Calculations on the CH₃NH adsorbate on a Mo/Si-terminated (110) slab of tetragonal MoSi₂ with rev-vdW-DF2 yield a shortest adsorbate-to-substrate N–Si bond distance of 1.86 Å, a shortest adsorbate-to-substrate N–Mo bond distance of 2.32 Å, a d(C–H) in the adsorbate of 1.10 Å, a d(C–N) in the adsorbate of 1.48 Å and a d(N–H) in the adsorbate of 1.03 Å. Calculations on SiH₂N(CH₃)₂* on Si-terminated NiSi₂(111) precovered with 15.6 Si*/nm² (A = 1.15 nm²) with rev-vdW-DF2 (remark: the surface itself rearranges; the layer rearranges into a lower form than its reference) yield a shortest adsorbate-to-substrate N–Si bond distance of 1.97 Å, a minimum Si-Si bond length between adsorbate and surface of 2.40 Å, a d(C–N) in the adsorbate of 1.49 Å, a d(N–Si) in the adsorbate of 1.92 Å and a d(Si–H) in the adsorbate of 1.50 Å. Calculations on the CH₃N(CH₃)CH₂CHN(CH₃)CH₃ adsorbate on the Co/Si-terminated CoSi₂(110) facet with rev-vdW-DF2 yield a shortest adsorbate-to-substrate N–Si bond distance of 2.12 Å, a shortest adsorbate-to-substrate C–Si bond distance of 1.96 Å, a shortest adsorbate-to-substrate N–Co bond distance of 2.25 Å, a longest C–N bond in the adsorbed species of 1.49 Å and a C–C bond length in the adsorbate of 1.53 Å. With r2SCAN+rVV10, we obtain for atomic N adsorbed on amorphous Si2N2O with 1.7 NH2, 3.4 OH and 3.4 NH per nm² (0.85 adsorbates per nm²) (remark: one small patch, and a learned potential made the glass; the surface is metastable, as it has a lower form; a bond of the surface opens) a shortest N(adsorbate)-Si(surface) bond length of 1.76 Å and a minimum N_ads–N_surf bond length of 1.38 Å.